formula & symmetry & theory & ρ [g/cm³] & energy above the lowest-energy combination of other phases [meV/atom] & cohesive energy [eV/atom] & density of states at the Fermi energy [per eV per atom] \\
\hline
IrPt & R$\bar{3}$m & r2SCAN meta-GGA & 21.84 & 93 & 6.31 & 1.23 \\
AcSn$_5$ & Immm & r2SCAN meta-GGA & 7.66 & 2 & 3.64 & 0.49 \\
LaIr$_3$Al$_2$ & P6/mmm & r2SCAN meta-GGA & 12.16 & 41 & 6.33 & 0.58 \\
Sc32MnSb31 & Im-3m & r2SCAN meta-GGA & 5.78 & 418 & 3.97 & 1.00 \\